First-principles data

## Ti3GeC (space group Cmcm)
SevenNet-l3i5 (machine-learned potential) results
formation enthalpy: -0.8 eV atom⁻¹

## Ru3Co5Si8 (ruthenium cobalt silicide) (space group R3), Pt at the Co position (next to 7 Si), site fraction 1/10
PBEsol results
near-EF spin polarization: -8.29 %
maximum local spin moment: 0.331 μB

## Ba2LaTaO6 (barium lanthanum tantalum oxide) (space group R-3), Se at the O position, site fraction 1/18
DD-PBE0 results
calculated largest Eg near the Fermi energy: 4.306 eV
calculated HOMO-LUMO gap: 4.306 eV

## TlI3 (thallium iodide) (space group Pnma), (001)-oriented surface, t_film = 4.8 Å
HSE06 results
surface energy: 0.0 J/m2

## Ca-Y-Pd compound CaY2Pd (space group P4/mmm), (110)-oriented surface, t_film = 5.0 Å
MACE-MPA-0 (machine-learned potential) results
surface energy: 0.6 J/m2

## LaCo2SiP (space group I4mm), Se at the P position, site fraction 1/5
PBEsol results
lattice parameter a: 3.947 Å
length of lattice vector c: 9.869 Å
mean distance between the dopant and its 4 nearest neighbours: 2.354 Å
change in cell volume per atom: 1.236 %

## Mo2C (space group P-31m), P substituting for C (site 2 of 2), 1 in 9
HSEsol results
near-Fermi-level density of states (DOS, window half-width ≈ 0.4 eV): 0.501 states/eV per atom

## DyAlO3 (space group Pnma)
HSE06 results
maximum local spin moment: 4.929 μB
experiment: ordered moment 9.2 μB (orthorhombic perovskite, for Dy)

## MgLa2Ge2 (magnesium lanthanum germanide) (space group P4/mbm), neutral La-on-Mg antisite defect, 30-atom simulation cell, with respect to the elemental phases
HSE06 results
remark: doubtful: it includes the strain energy of another functional's geometry
defect formation enthalpy ΔHf: 0.5 eV

## CsCuZrSe3 (cesium copper zirconium selenide) (space group Cmcm), S at the Se position (6-fold site), site fraction 1/18
HSE06 results
remark: doubtful: it includes the strain energy of another functional's geometry
substitution energy E_sub: -0.2 eV

## Ba2PdO2F2 (space group I4/mmm)
BLYP results
near-Fermi-level density of states (DOS, window half-width ≈ 0.4 eV): 0.465 states/eV per atom

## fluorite-type PtAl2 (space group Fm-3m), Sn substituting for Pt, 1 in 16
r2SCAN+rVV10 results
near-Fermi-level density of states (DOS, window half-width ≈ 0.4 eV): 0.348 states/eV per atom